Formula; Space group; Method; Result
Pt5ZnGe; #123; DFT (r2SCAN); "electrons per atom (filled shells, Pt 5d) 9.1; band centre from the Fermi level (filled shells, Pt 5d) -3.09 eV; electrons per atom (filled shells, Zn 3d) 10; band centre from the Fermi level (filled shells, Zn 3d) -6.95 eV; electrons per atom (filled shells, Ge 4s) 1.4; band centre from the Fermi level (filled shells, Ge 4s) -9.70 eV"
La4P2Se; #166; r2SCAN+rVV10; "electrons per atom (filled shells, La 5d) 2.1; band centre from the Fermi level (filled shells, La 5d) -2.32 eV; electrons per atom (filled shells, La 4f) 0.1; band centre from the Fermi level (filled shells, La 4f) -2.13 eV; electrons per atom (filled shells, P 3p) 3.7; band centre from the Fermi level (filled shells, P 3p) -2.63 eV"
RbCaTaS4; #11; r2SCAN+rVV10; "electrons per atom (filled shells, Rb 4p) 6.0; band centre from the valence band top (filled shells, Rb 4p) -9.79 eV; electrons per atom (filled shells, Ta 5d) 3.7; electrons per atom (filled shells, S 3p) 4.8; band centre from the valence band top (filled shells, S 3p) -1.68 eV"
Sc3Mo3Ru10B4; #38; DFT (r2SCAN); "electrons per atom (filled shells, B 2p) 2.4; band centre from the Fermi level (filled shells, B 2p) -4.17 eV"
AgMn4S8; #216; DFT (r2SCAN); "electrons per atom (filled shells, Ag 4d) 9.6; band centre from the Fermi level (filled shells, Ag 4d) -4.39 eV; electrons per atom (filled shells, Mn 3d) 5.2; band centre from the Fermi level (filled shells, Mn 3d) -3.99 eV; electrons per atom (filled shells, S 3p) 4.7; band centre from the Fermi level (filled shells, S 3p) -3.71 eV"
CDO-type zeolite silica; #63; DFT (r2SCAN); "electrons per atom (filled shells, Si 3p) 0.9; band centre from the valence band top (filled shells, Si 3p) -4.71 eV; electrons per atom (filled shells, O 2p) 5.2; band centre from the valence band top (filled shells, O 2p) -2.82 eV"
Ni5Ga2Sn; #139; DFT (r2SCAN); "electrons per atom (filled shells, Sn 5s) 1.4; band centre from the Fermi level (filled shells, Sn 5s) -8.63 eV; electrons per atom (filled shells, Sn 5p) 2.9; band centre from the Fermi level (filled shells, Sn 5p) -4.50 eV"
Sc4NiIn12; #229; DFT (r2SCAN); "electrons per atom (filled shells, In 5p) 2.1; band centre from the Fermi level (filled shells, In 5p) -3.60 eV"
SrAu4Te; #216; DFT (r2SCAN); "electrons per atom (filled shells, Au 5d) 9.8; band centre from the Fermi level (filled shells, Au 5d) -4.50 eV; electrons per atom (filled shells, Te 5s) 1.9; band centre from the Fermi level (filled shells, Te 5s) -11.44 eV; electrons per atom (filled shells, Te 5p) 4.8; band centre from the Fermi level (filled shells, Te 5p) -2.93 eV"
TaMnFeAl; #216; DFT (r2SCAN); "electrons per atom (filled shells, Ta 5d) 4.2; band centre from the Fermi level (filled shells, Ta 5d) -2.65 eV; electrons per atom (filled shells, Mn 3d) 5.7; band centre from the Fermi level (filled shells, Mn 3d) -2.99 eV; electrons per atom (filled shells, Fe 3d) 6.8; band centre from the Fermi level (filled shells, Fe 3d) -2.66 eV"
Bi3In4S10; #2; DFT (r2SCAN); "electrons per atom (filled shells, S 3p) 4.7; band centre from the valence band top (filled shells, S 3p) -2.55 eV"
LiMn(HPO4)2; #18; r2SCAN+U; "electrons per atom (filled shells, Mn 3d) 4.8; band centre from the valence band top (filled shells, Mn 3d) -3.73 eV; electrons per atom (filled shells, H 1s) 0.4; band centre from the valence band top (filled shells, H 1s) -8.25 eV; electrons per atom (filled shells, P 3p) 1.1; band centre from the valence band top (filled shells, P 3p) -6.06 eV"
MgCd4S5; #160; r2SCAN+rVV10; "electrons per atom (filled shells, Cd 4d) 10; band centre from the valence band top (filled shells, Cd 4d) -7.53 eV; electrons per atom (filled shells, S 3p) 5.3; band centre from the valence band top (filled shells, S 3p) -2.02 eV"
LiAcMgSe3; P21/m; DFT (r2SCAN); "electrons per atom (filled shells, Ac 6d) 1.8; electrons per atom (filled shells, Ac 5f) 0.5; band centre from the valence band top (filled shells, Ac 5f) -2.68 eV; electrons per atom (filled shells, Se 4p) 5.0; band centre from the valence band top (filled shells, Se 4p) -1.79 eV"
ZrNi9Al2; #123; DFT (r2SCAN); "electrons per atom (filled shells, Zr 4d) 3.3; band centre from the Fermi level (filled shells, Zr 4d) -3.13 eV; electrons per atom (filled shells, Ni 3d) 8.9; band centre from the Fermi level (filled shells, Ni 3d) -2.01 eV; electrons per atom (filled shells, Al 3p) 2.4; band centre from the Fermi level (filled shells, Al 3p) -4.29 eV"
HfNiB3; #63; DFT (r2SCAN); "electrons per atom (filled shells, Hf 5d) 3.1; band centre from the Fermi level (filled shells, Hf 5d) -4.41 eV; electrons per atom (filled shells, Ni 3d) 8.7; band centre from the Fermi level (filled shells, Ni 3d) -2.69 eV; electrons per atom (filled shells, B 2p) 2.6; band centre from the Fermi level (filled shells, B 2p) -5.11 eV"